| compound | space group | theory | remark | lowest optical phonon at the zone centre (negative if imaginary) [cm⁻¹] |
|---|---|---|---|---|
| GaTiZr₄ | No. 123 | MACE-MPA-0 (machine-learned potential) | doubtful: it relaxed to a cell whose proportions differ from the given one's by over 8% | 73.81 |